Calculated properties

| Compound | Space group | Case | Method | Result | observed |
|---|---|---|---|---|---|
| SrGeTeO6 | P312 | - | a calculation of effective masses (r2SCAN on HSE06's structure, without spin-orbit coupling) | mean hole effective mass mh* 8.14 m0; conduction-band density of states effective mass 0.48 m0; electron effective mass in the lightest direction 0.43 m0; effective electron mass mn* in the direction of largest mass 0.65 m0; CB to CB+1 separation ΔE at the CBM k-point 2.92 eV; valence-band DOS effective mass 19.17 m0 | - |
| tetragonal RaPt2P | P4/nmm | - | r2SCAN+rVV10 | crystallographic density Dx 11.45 g/cm3; E_hull (compound itself excluded from the hull) 70 meV per atom; cohesive energy (E_coh) 5.26 eV atom⁻¹; Fermi-level density of states 0.36 per eV per atom | - |
| CsCl-type YZn | - | - | phonons alone in PBEsol, at 300 K | electronic mean free path ℓ at T = 300 K 2.1 nm | - |
| Pd3Al | Cmcm | - | DFT (PBEsol) | E_f -0.58 eV atom⁻¹ | - |
| monoclinic GaPO3 | P21 | - | r2SCAN meta-GGA | net magnetic moment μ 0.00 μB per atom | - |
| tetragonal Tl4SrV2O8 | I41/a | - | an optimally tuned hybrid (PBE-based, with a spin-orbit correction) | computed band gap indirectness (E_dir − Eg) from the optimally tuned hybrid 0.15 eV | - |
| trigonal CsHf2Se3F3 | P-3 | - | HSE06 hybrid DFT | computed band-gap energy 1.31 eV | - |
| orthorhombic PNCl2 | Cmc21 | - | r2SCAN+rVV10 | net magnetic moment μ 0.00 μB per atom | - |
| CsCuTiSe3 | Cmc21 | - | r2SCAN+rVV10 | net magnetic moment μ 0.00 μB per atom | - |
| BiCdO2I | Cmcm | - | r2SCAN+D4 | volume per atom 20.8 Å^3/atom | - |
| clinoenstatite-type MgGeO3 | - | - | DD-r2SCANH with spin-orbit coupling | smallest vertical gap relative to the band gap Eg, both from DD-r2SCANH 0.13 eV | - |
| Li2AuIn2 | I41/amd | - | r2SCAN meta-GGA | crystallographic density Dx 7.03 g/cm3; E_hull (compound itself excluded from the hull) 35 meV per atom; cohesive energy (E_coh) 2.69 eV atom⁻¹; Fermi-level density of states 0.37 per eV per atom | - |
| cubic PdTe | Fm-3m | - | r2SCAN meta-GGA | solar absorptivity of a planar surface 17 %; plasmonic FOM (−Re ε/Im ε) at 633 nm 5.05; optical reflectivity at a wavelength of 633 nm 91 %; T_vis (daylight, 10 nm thick film) 58 % | - |
| NaCa2Pd2 | Immm | - | r2SCAN meta-GGA | ρ(300 K) for 8 nm × 8 nm wire from r2SCAN 15.1 μΩ-cm | - |
| tetragonal LiSc3O4 | I4/mmm | - | r2SCAN meta-GGA | rms Fermi velocity 6.03 10⁵ m/s | - |
| BaB2C5 | C2 | - | r2SCAN meta-GGA | crystallographic density Dx 3.41 g/cm3; E_hull (compound itself excluded from the hull) 9 meV per atom; cohesive energy (E_coh) 6.83 eV atom⁻¹ | - |
| orthorhombic K2NbOBr5 | Imm2 | - | optB86b-vdW | net magnetic moment μ 0.00 μB per atom | - |
| PaRh2B2C | I4/mmm | - | r2SCAN meta-GGA | max. atomic moment 0.50 μB; spontaneous magnetization 0.11 T; absolute spin polarisation at the Fermi level 44 %; ferromagnetic stabilization energy relative to the lowest competing magnetic order 19.6 meV per magnetic atom | - |
| AuSn3Sb6 | R-3m | wavelength: 633, thickness: 10 | DFT (PBEsol) | spectrally averaged (400–700 nm) volume-normalised absorption of a small nanosphere in water 4.3 μm² per μm³; spectrally averaged (700–1350 nm) volume-normalised absorption of a small nanosphere in water 1.0 μm² per μm³; mean imaginary relative permittivity ε″ due to interband transitions in the 800–2500 nm range 80.7 | - |
| tetragonal AuZn4Ga4 | I4/mmm | - | r2SCAN meta-GGA | width of the photon-energy interval showing hyperbolic behaviour 0.00 eV; chroma √(a*² + b*²) 2; lightness in CIE L*a*b* colour space 94; color coordinate a* 1; CIELAB b* -1; minimum ħω_p over polarizations 9.04 eV | - |
| orthorhombic PbGe2S3 | Cmc21 | - | vdW-DF3-opt2 | crystallographic density Dx 5.51 g/cm3; E_hull (compound itself excluded from the hull) 30 meV per atom | - |
| hexagonal NaReN2 | P-6m2 | - | HSE06 hybrid DFT | computed band-gap energy 0.69 eV | - |
| orthorhombic Li2Si3B2O10 | Fdd2 | - | r2SCAN meta-GGA | crystallographic density Dx 2.72 g/cm3; E_hull (compound itself excluded from the hull) 32 meV per atom; cohesive energy (E_coh) 6.19 eV atom⁻¹ | - |
| elpasolite Cs2NaLaBr6 | Fm-3m | - | r2SCAN+rVV10 | crystallographic density Dx 4.00 g/cm3; E_hull (compound itself excluded from the hull) 24 meV per atom; cohesive energy (E_coh) 3.69 eV atom⁻¹ | Cs2NaLaBr6 (elpasolite): density = 3.9 g/cm³ (approximate value, Ce-doped) |